Task: estimate the GFN1-xTB (tight binding) result for ordered Sn0.25Si0.75 (P3m1, No. 156).
Answer: atomic volume 24.1 Å³ per atom

Task: estimate the SCAN result for rock-salt AlP (Fm-3m) (remark: doubtful: it includes the strain energy of another functional's geometry).
Answer: formation energy -0.39 eV per atom
Experimentally, AlP (F-43m) has a formation enthalpy of -164.5 kJ/mol, or -0.8525 eV/atom (298 K, relative to white phosphorus).

Task: estimate the PBE+D3 result for a two-dimensional (2D) nanosheet of AuInSe2 (bilayer, 0° twist, Au atop Se).
Answer: calculated energy gap 0.00 eV

Task: estimate the r²SCAN result for FeMnNi (I4mm, No. 107).
Answer: net spin moment 2.15 μB per atom

Q: What does SCAN give for a two-dimensional (2D) nanosheet of GaS3Sc (remark: doubtful)?
A: The valence band maximum below the vacuum level is 5.25 eV.

Q: What does MS2 give for a two-dimensional (2D) nanosheet of S2Sn?
A: The conduction band minimum below the vacuum level is 5.06 eV.

Task: estimate the rVV10 result for a sheet of NbS2.
Answer: formation energy -1.04 eV per atom

Task: estimate the GFN1-xTB (tight binding) result for As2Ga4PSb (Pm, No. 6) ((1,1) superlattice).
Answer: bulk modulus B 59 GPa

Task: estimate the WC result for N4O2Si2TiZr (P1, No. 1) ((1,1) superlattice).
Answer: average electron effective mass 2.42 m_e

Q: What does r²SCAN give for CoMnNi2Pd2Pt2 (Pmmm, No. 47) ((1,1) superlattice)?
A: The mean density of states in a window of roughly ±0.4 eV centred on E_F is 0.681 states/eV per atom, the spin polarisation of the electronic states near the Fermi level is -44.15 % and the maximum spin magnetic moment on a single atom is 3.948 μ_B.

Task: estimate the PBE+D3(BJ) result for a two-dimensional (2D) nanosheet of GaS (bilayer, one layer rotated by 180°, S directly above S).
Answer: calculated E_g^dir 2.400 eV

Q: What does PBE+D3(BJ) give for a two-dimensional (2D) nanosheet of BiSbSe3 (untwisted bilayer, Se over a subsurface Se site of the other layer)?
A: The calculated E_g^dir is 0.428 eV.

Task: estimate the r2SCAN+rVV10 result for a two-dimensional (2D) nanosheet of BiSbSeTe2 (remark: doubtful: it includes the strain energy of another functional's geometry).
Answer: formation energy -0.21 eV per atom

Q: What does r²SCAN give for AsBi2Ga4P (Cm, No. 8)?
A: The formation energy is -0.15 eV per atom.

Q: What does PBEsol give for CsLuSe2 (R-3m, No. 166)?
A: The atomic volume is 30.1 Å³ per atom.

Q: What does LDA give for a two-dimensional (2D) nanosheet of ClCrP (bilayer, 0° twist, P atop Cl)?
A: The maximum spin magnetic moment on a single atom is 2.159 μ_B.